Calculations on KAuGa2Te4 (I-4) with PBEsol (remark: doubtful: the cell and its end members may not have kept one structure) yield an energy of mixing from AuGaTe2 and KGaTe2 in the I-42d structure of 109.8 meV/atom.